Calculated properties

r²SCAN run on anatase-type zirconia finished: elastic constant C44 = 19.65 GPa, ν_VRH = 0.399, longitudinal sound speed in the polycrystalline material = 7.101 km s⁻¹, transverse wave speed c_T in a polycrystalline solid = 2.911 km s⁻¹, θ_D from elastic constants = 403.6 K; vs observed: ZrO2 (phase not stated): Poisson's ratio = 0.3 (commercial gauge block ceramic), longitudinal speed of sound = 7020 m/s (ceramic, sample density 5.70 g/cm3), transverse speed of sound = 3660 m/s, or 3.66 km/s (ceramic, sample density 5.70 g/cm3)
r²SCAN run on CdKN2Y [P-4m2] finished: elastic constant C44 = 5.63 GPa, ν_VRH = 0.297
PET-OMAD-S+D3(BJ) (machine-learned potential) run on MgS2SeZn2 [P3m1] finished: elastic constant C44 = 17.25 GPa
GGA-PBEsol run on AsCd2Cl [P3m1] (remark: doubtful) finished: elastic constant C44 = 6.58 GPa, ν_VRH = 0.400, longitudinal sound speed in the polycrystalline material = 2.930 km s⁻¹, transverse wave speed c_T in a polycrystalline solid = 1.194 km s⁻¹, θ_D from elastic constants = 131.4 K